Compound & Space group & Functional & Result \\
\hline
SrCaPCl & P3m1, No. 156 & HSE06 & computed least direct gap 2.79 eV; computed band gap with spin-orbit coupling 2.72 eV \\
PbTh(AsO$_{4}$)$_{2}$ & C2/m, No. 12 & r2SCAN & electron mass (at 3° from [101]) 0.75 m_e; electron mass (along b) 0.76 m_e; electron mass (along [10−1]) 3.2 m_e \\